Computed values

Task: estimate the B2GP-PLYP-D3(BJ)//ωB97X-D3(BJ) result for the gas-phase dissociative ionization e⁻ + Ir(EtCp)(cod) → Ir(EtCp)⁺ + cod + 2 e⁻ (cod: 1,5-cyclooctadiene) (remark: not checked against measurements).
Answer: thermochemical threshold E$_{th}$(0 K) 11.82 eV